DFT results

formula & symmetry & theory & distance to the next valence band [eV] \\
\hline
BiAuCl$_{6}$ & P$\bar{1}$, No. 2 & r2SCAN+rVV10 & 0.00 \\